compound & system & functional & remark & result \\
\hline
low-density a-InGaZnO4 (ρ = 4.75 g/cm³) & O atom (neighbours Ga at 1.83 Å (which has 3 O), In at 2.12 Å (5 O), In at 2.14 Å (6 O); 2.92 Å from the defect) at an O vacancy holding one H (charge 0; as H on metal; the missing O was bonded to 2 Ga and 1 Zn; nearest metals Zn at 1.7 Å, Ga at 1.7 Å, Ga at 2.7 Å, Ga at 3.6 Å and In at 3.8 Å) & r²SCAN & a learned potential made the glass; it may ionize in a larger cell; this form is never the stable one in HSE06 & s-projected atomic spin population (PAW sphere) 0.007 electrons; p-orbital spin population in the atom's PAW sphere 0.038 electrons \\
α-cristobalite SiO2(101) with 4.9 single silanols per nm² & etch step (*CH2)2(*O)SiF + HF(g) → (*CH2)2SiF2 + *OH (HF breaking the Si-O back bond; CH2 in place of two of the site's O neighbours), 1.63 nm² cell & HSE06-D3(BJ)//r2SCAN+rVV10 with a ωB97M-V cluster correction & r2SCAN+rVV10 missed its lab check on barriers & forward barrier from the adsorbed state 1.85 eV; energy of the transition state with respect to the infinitely separated reactants 1.22 eV; activation energy of the reverse reaction 1.33 eV \\